Formula & Method & Remark & ε$_{s}$ \\
\hline
a-BiPbO$_{x}$ (Bi:Pb = 61:39) & r2SCAN & a learned potential made the glass & 23.6 \\
a-ZnSiWO$_{x}$ (Zn:Si:W = 56:30:14) & r2SCAN & a learned potential made the glass & 10.4 \\
a-Sn–Se (15 at.% Sn and 85 at.% Se) & r2SCAN & a learned potential made the glass & 9.16 \\
a-Si-Al-Ca-O-N (cation ratio Si:Al:Ca = 52:35:13, N/(N+O) = 0.5) & r2SCAN & a learned potential made the glass & 8.74 \\
a-Si-La-Al-O-N (cation ratio Si:La:Al = 67:19:14, N/(N+O) = 0.6) & r2SCAN & a learned potential made the glass & 12.9 \\
a-SiLaAlO$_{x}$ (Si:La:Al = 67:19:14) & r2SCAN & a learned potential made the glass & 6.85 \\
amorphous Ta60Nb30Y10 oxide & r2SCAN & a learned potential made the glass & 18.4 \\
a-Si-Y-Al-O-N (cation ratio Si:Y:Al = 45:31:24, N/(N+O) = 0.3) & r2SCAN & a learned potential made the glass & 11.0 \\
a-Si-Al-Y-O-N (cation ratio Si:Al:Y = 79:13:8, N/(N+O) = 0.35) & r2SCAN & a learned potential made the glass & 7.21 \\
amorphous Si57K18P13Ge12 oxide & r2SCAN & a learned potential made the glass & 5.05 \\
amorphous Si51K28Na16Li5 oxide & r2SCAN & a learned potential made the glass & 5.97 \\
amorphous Al59Si41 oxide & r2SCAN & a learned potential made the glass & 6.33 \\